Calculated properties

At the MACE-MPA-0 (machine-learned potential) level, PtNi₃Al₆ in P3m1 shows a bulk modulus B0 of 145 GPa.
At the PBEsol level, Hf₄In₂BN in P3̄m1 shows a bulk modulus B0 of 131 GPa.
At the PET-MAD-S 1.6 (machine-learned potential) level, Sr₆LiMgPd₆ in C2/m shows a bulk modulus B0 of 47 GPa.
According to PBEsol, SrCa2MgAu4 in R-3m has a bulk modulus B0 of 42 GPa.
At the PBEsol level, BaPb₂S₃ in P3̄m1 shows a bulk modulus B0 of 55 GPa.
At the PBEsol level, Ba3ZnNi2O6 in C2 shows a bulk modulus B0 of 94 GPa.
According to PBEsol, Pd₂Bi in Cmc2₁ has a bulk modulus B0 of 128 GPa.
According to PBEsol, CaAu₂In in P6₃/mmc has a bulk modulus B0 of 82 GPa.
At the SevenNet-l3i5+D3(BJ) (machine-learned potential) level, Ba₂SrNb₂O₈ in R3̄m shows a bulk modulus B0 of 73 GPa.
According to r2SCAN, TiNb₂SiGe₅ in C2 has a bulk modulus B0 of 150 GPa.
According to SevenNet-l3i5 (machine-learned potential), ZnCuO2 in P4/mmm has a bulk modulus B0 of 168 GPa.
According to SevenNet-0+D3(BJ) (machine-learned potential), Cs₂LiAlH₆ in Fm3̄m has a bulk modulus B0 of 27 GPa.
According to MACE-MPA-0 (machine-learned potential), MoMn₂Ga in Fm3̄m has a bulk modulus B0 of 220 GPa.
According to PET-OMAD-S (machine-learned potential), Li4Ba2AsP3 in Amm2 has a bulk modulus B0 of 43 GPa.
According to r2SCAN, Y3GaO in Cmcm has a bulk modulus B0 of 83 GPa.
At the PET-OMat-S (machine-learned potential) level, Mo₆NiRh in Pm3̄ shows a bulk modulus B0 of 240 GPa.
At the PBEsol level, K₂Li₂ThS₄ in C2/m shows a bulk modulus B0 of 33 GPa.
At the PET-OMat-S (machine-learned potential) level, Hf3Zr2Ti2N7 in C2/m shows a bulk modulus B0 of 248 GPa.
According to MACE-MPA-0 (machine-learned potential), Fe₄NiPt₃ in I4/mmm has a bulk modulus B0 of 202 GPa.
According to MACE-MPA-0 (machine-learned potential), TaVW₄ in P4/mmm has a bulk modulus B0 of 321 GPa.
At the PBEsol level, InPS₃Se in P1 shows a bulk modulus B0 of 20 GPa.
At the PET-OMAD-S (machine-learned potential) level, CsLiHgSe2 in I-4m2 shows a bulk modulus B0 of 23 GPa.
According to PBEsol, Sr2TiO3F2 in P4/nmm has a bulk modulus B0 of 97 GPa.
According to PET-MAD-S 1.6 (machine-learned potential), Cu₂Ag₂Al₃ in P1 has a bulk modulus B0 of 96 GPa.
At the PET-OMat-S (machine-learned potential) level, Hf₃Ru₂NiGa₂Al in Amm2 shows a bulk modulus B0 of 150 GPa.
According to PET-OMat-S+D3(BJ) (machine-learned potential), SnPtS2Se2 in C2/m (remark: doubtful: it relaxed to a cell whose proportions differ from the given one's by over 8%) has a bulk modulus B0 of 49 GPa.
At the PET-OMAD-S (machine-learned potential) level, Hf3ZrSe4H8 in R3m shows a bulk modulus B0 of 130 GPa.
According to PET-MAD-S 1.6+D3(BJ) (machine-learned potential), ZrPt₂S₂Se₄ in Cm has a bulk modulus B0 of 36 GPa.
At the PET-MAD-S 1.6 (machine-learned potential) level, Y₈C₃NSe₄ in R3̄m shows a bulk modulus B0 of 95 GPa.
At the EAM (force field) level, Ta₄NiPt in I422 shows a bulk modulus B0 of 171 GPa.
At the PBEsol level, Pt₂CuAl in I4/mmm shows a bulk modulus B0 of 221 GPa.
At the PET-MAD-S 1.6 (machine-learned potential) level, YTaN₂ in Pnma shows a bulk modulus B0 of 205 GPa.